Simulation summary

When CuPu3S6 (Cmc21) is calculated with DFT (r2SCAN), the atomic volume is 22.5 Å³/atom.